Computed values

rev-vdW-DF2//r2SCAN+rVV10 gives the reaction SiMe3(NMe2) → SiMe3* + NMe2* (SiMe3(NMe2) = (dimethylamino)trimethylsilane) on amorphous MoO3 with 4.1 OH per nm² (a model of molybdenum's native oxide) (1.46 nm² cell) (remark: not checked against measurements; one patch of a glass that a learned potential made) a reaction energy with the products still adsorbed, referenced to the separated reactants of -1.22 eV.
r2SCAN ΔSCF on r2SCAN+rVV10 geometries predicts that a C atom (in C6H18HfN3; bonded to 3 H and N; one of 6 alike) of the adsorbed product of the step O-H* + Hf(NMe2)4 → O-Hf(NMe2)3* + HNMe2 on hydroxylated hexagonal La2O3(0001), with 10.0 OH per nm² (coverage 0.83 per nm²) (remark: its lab check passed, but had no case like this; one of several forms of this termination; the surface is metastable, as it has a lower form; the product may have lower forms; a little less sure, as it converged slowly) has a C 1s BE (vs. E_vac of the adsorbate-free surface, one-point calibration to experiment) of 288.93 eV.